First-principles data

At the r²SCAN+rVV10 with HSE06 band edges level, P4/nmm PrOI(001) on Pm-3m BaSnO3(100), fit 2 (remark: 4f levels left out) shows a valence-band offset (film minus the substrate) of -0.272 eV and a conduction-band offset (film minus the substrate) of 1.46 eV.